Simulation summary

formula  system  theory  ionization energy [eV]
2H delafossite AgAlO$_2$  (10$\bar{1}$0) face, d$_{slab}$ = 7.5 Å  PBEsol  5.2